Crystal, Symmetry, System, Functional, Remark, Result
ZrB2, P6/mmm, Be migration by the interstitial mechanism, PBEsol on r2SCAN geometries, not checked against measurements; may not be converged with the cell's size, dissolution energy of Be at the rate-limiting saddle point (reference: bulk beryllium) 7.04 eV
Ti, P6₃/mmc, chromium hopping between interstitial positions, optB86b-vdW on r2SCAN geometries, not checked against measurements; a lower path may be missing, dissolution energy of Cr at the rate-limiting saddle point (reference: bulk chromium) 2.04 eV
MoSi₂, I4/mmm, niobium hopping between interstitial positions, optB86b-vdW on r2SCAN geometries, not checked against measurements; may not be converged with the cell's size, dissolution energy of Nb at the rate-limiting saddle point (reference: bulk niobium) 8.31 eV
HfB2, P6/mmm, Ag migration by the interstitial mechanism, DFT-r2SCAN, not checked against measurements; may not be converged with the cell's size; a lower path may be missing, dissolution energy of Ag at the rate-limiting saddle point (reference: bulk silver) 14.80 eV